DFT results

lone Ir ad-atom on Hf(0001)
functional: PBEsol
d(ad–Hf), shortest, most stable site: 2.50 Å
height above the topmost atom of the clean surface at the most stable adsorption site: 1.77 Å
absolute Hirshfeld spin moment of the adatom at its most stable site: 0.00 μ_B
energy of the hcp hollow relative to the fcc hollow: 0.400 eV